DFT results

TM gives the (001) surface of RbAu2PSe4 (space group I222) (13.1 Å film) an ionization potential of 5.32 eV. SOGGA gives a (010)-oriented surface of calcium bismuth oxide (CaBi2O4) (space group C2/m) (8.8 Å thick film) an ionization potential of 4.84 eV. MS2 predicts that a (10-11)-oriented surface of calcium silver sulfide (CaAg2S2) (space group P-3m1) (9.5 Å thick film) has an ionization potential of 4.73 eV. HISS predicts that a nanosheet of ordered Sn0.5Ge0.5Se (space group P2_1/c) (layer count 1) has an ionization potential of 5.11 eV. TASK gives a (100)-oriented surface of Cd2ZnSeTe2 (space group I-4m2) (11.0 Å thick film) an ionization potential of 5.53 eV. PBEsol gives the (010) surface of Ag2GeS3 (space group Cc) (18.1 Å film) an ionization potential of 5.65 eV. HSE06 gives a (11-20)-oriented surface of ordered AlAs0.4Sb0.6 (space group R3m) (6.3 Å thick film) an ionization potential of 5.46 eV. r2SCAN+rVV10+SOC gives a nanosheet of Sb2S3 (space group P2_1/c) (layer count 1) an ionization potential of 5.86 eV. HSE06 predicts that a (10-10)-oriented surface of Ba3Se2Po (space group P-3m1) (12.3 Å thick film) has an ionization potential of 4.24 eV. r2SCAN+D3(BJ) predicts that a nanosheet of Zr3S3Se2Te (space group Cm) (layer count 1) has an ionization potential of 5.39 eV. LDA gives the (001) surface of PtS2 (space group Fd-3m) (10.0 Å film) an ionization potential of 5.92 eV. HISS gives a (100)-oriented surface of CdGaNO (space group Pca2_1) (11.6 Å thick film) an ionization potential of 6.32 eV. HSEsol predicts that a (010)-oriented surface of Hg3Zn2Se2Te3 (space group Cm) (4.3 Å thick film) has an ionization potential of 5.84 eV. PBEsol predicts that a nanosheet of InSiTe3 has an ionization potential of 5.22 eV. r2SCAN+D3(BJ) gives a (100)-oriented surface of ordered Rb0.5Li0.5Br (space group Immm) (4.3 Å thick film) an ionization potential of 6.37 eV. PBEsol gives a (010)-oriented surface of RbHgF2Br (space group P2_1/m) (7.3 Å thick film) an ionization potential of 6.37 eV. AM05 predicts that a (001)-oriented surface of potassium gold sulfide (KAuS3) (space group C2/c) (10.3 Å thick film) has an ionization potential of 4.54 eV. rev-vdW-DF2 predicts that a nanosheet of NbPo2H (space group R3m) (2L) has an ionization potential of 4.38 eV. r2SCAN+D3(BJ) gives a nanosheet of Cu2TeBr6 (space group R-3) (layer count 1) an ionization potential of 5.96 eV. HISS predicts that a nanosheet of USb2O6 (space group C2/m) (layer count 1) has an ionization potential of 7.36 eV. optB86b-vdW predicts that a nanosheet of Hf2ZrS3Se3 (space group P31m) (layer count 1) has an ionization potential of 5.96 eV. rVV10 gives a sheet of TlHCl2 (space group P21/m) (2 layers) an ionization potential of 6.91 eV. rVV10 predicts that a sheet of GeBi2Se4 (space group R-3m) (1 layer) has an ionization potential of 5.89 eV. r2SCAN+D3(BJ)-ATM predicts that a (110)-oriented surface of potassium oxide (KO) (space group Cmce) (7.2 Å thick film) has an ionization potential of 2.52 eV. PBEsol gives neutral antisite S on the Pt sublattice (SPt) (next to 1 S and 5 Se) in a sheet of ordered PtS0.5Se1.5 (24-atom supercell) an ionization potential of 5.35 eV. r2SCAN predicts that a nanosheet of 4H-AgI (layer count 1) has an ionization potential of 5.96 eV. PBEsol gives a neutral Se monovacancy (VSe) (next to 2 Ge and 1 Sn) in a sheet of Ge6SnSe8 (30-atom supercell) an ionization potential of 5.28 eV. PBEsol predicts that a (100)-oriented surface of Ruddlesden–Popper NaLaTiO4 (9.4 Å thick film) has an ionization potential of 4.80 eV. PBEsol gives a (10-11)-oriented surface of calcium nitride (Ca3N2) (space group P-3m1) (17.8 Å thick film) an ionization potential of 2.43 eV. rVV10 gives a nanosheet of In2Ga4Te5Se (space group Cm) (2L) (remark: doubtful) an ionization potential of 5.08 eV. PBEsol+D3(BJ) gives a (110)-oriented surface of Ga2SiS (space group I-42d) (11.7 Å thick film) an ionization potential of 5.14 eV. mBEEF predicts that a (11-20)-oriented surface of barium gold phosphide (Ba2AuP) (space group R-3m) (18.5 Å thick film) has an ionization potential of 3.39 eV.